First-principles data

Ba2FeSbO6 (Fm-3m)
functional: r2SCAN+U
formation energy from the elements: -2.43 eV/atom

Co8Sn (I4/mmm)
functional: DFT-r2SCAN
formation energy from the elements: 0.10 eV/atom

Mg2VO3 (P-3m1)
functional: DFT-r2SCAN
formation energy from the elements: -2.73 eV/atom

CsMgAl2F9 (C2/c)
functional: DFT-r2SCAN
formation energy from the elements: -3.79 eV/atom

TlNdO3 (R-3)
functional: HSE06+D3
formation energy from the elements: -2.04 eV/atom

RuOBr2 (Immm)
functional: vdW-DF-cx
formation energy from the elements: -0.59 eV/atom

SiC4 (Pn-3m)
functional: DFT-r2SCAN
formation energy from the elements: 0.82 eV/atom

CoRh2O4 (Pnma)
functional: r2SCAN+U
formation energy from the elements: -1.01 eV/atom

ordered Sb2Se2.5S0.5 (P21/m)
functional: r2SCAN+rVV10
formation energy from the elements: -0.29 eV/atom

ordered FeSe1.5S0.5 (Pm)
functional: r2SCAN+rVV10
formation energy from the elements: -0.38 eV/atom

Mn3TaO8 (Cmmm)
functional: DFT-HSE06
formation energy from the elements: -2.05 eV/atom

LiTiOF (Cc), no spin
functional: DFT-r2SCAN
formation energy from the elements: -2.52 eV/atom

Hf2ZrO6 (I4/m)
functional: r2SCAN0
formation energy from the elements: -3.71 eV/atom

Na2CuTiO4 (C2/c)
functional: r2SCAN+U
formation energy from the elements: -2.17 eV/atom

Tl3LaIn6Sn6Te18 (R32)
functional: r2SCAN+rVV10
formation energy from the elements: -0.40 eV/atom

SrZn2N2 (P-3m1)
functional: r2SCANh
formation energy from the elements: -0.43 eV/atom